DFT results

ordered Si0.5Sn0.5 (space group F-43m) / MS2 / calculated min. direct gap: 1.331 eV